Computed values

compound & space group & theory & result \\
\hline
Mg2HgSe2Te & Cm & TPSSh & calculated Eg (direct) 1.853 eV \\
pyrite-type MgSe2 & - & DFT-LDA & calculated band-gap energy 1.58 eV \\
Ag3Al5 & Pmmm & EAM (force field) & average volume per atom 16.7 Å3/atom \\
GeSiC2 & R3m & SCAN & calculated Eg (direct) 2.422 eV \\